DFT results

tetragonal PtEuGe3 (I4mm, tetragonal)
functional: TASK
remark: doubtful
near-Fermi-level density of states (DOS, window half-width ≈ 0.2 eV): 0.446 states/eV per atom
degree of spin polarisation around EF: 31.18 %

trigonal Al3BN2P2 (P3m1, trigonal), neutral N-site vacancy (next to 1 B), cell size N_atoms = 32
functional: GGA-PBEsol
near-Fermi-level density of states (DOS, window half-width ≈ 0.4 eV): 0.152 states/eV per atom

tetragonal Co12MoNb2Ta (I4mm, tetragonal), neutral Nb-site vacancy (site 1 of 2), cell size N_atoms = 32
functional: GGA-PBEsol
near-Fermi-level density of states (DOS, window half-width ≈ 0.4 eV): 1.163 states/eV per atom
degree of spin polarisation around EF: -31.13 %
total spin moment per cell: 13.53 μB
maximum spin magnetic moment on a single atom: 0.915 μB

rhombohedral HgK2Rb2P2 (R-3m, rhombohedral), In on the Hg site, 1 out of 4
functional: BEEF-vdW
remark: doubtful
total spin moment per cell: 0.460 μB
maximum spin magnetic moment on a single atom: 0.042 μB